Simulation summary

According to one-shot HSE06 on r2SCAN+rVV10 orbitals and geometries, a nonpolar o-phase (Pbcn) Hf0.5Zr0.5O2 (011) film with 5 layers of metal ions and vacuum on both sides (Miller indices referred to a 4.9 × 5.7 × 5.2 Å cell, alternating Hf and Zr planes, clean surface) (remark: not checked against measurements) has an energy of the crystal that it was cut from relative to the bulk monoclinic (P21/c) phase of 82.2 meV per cation.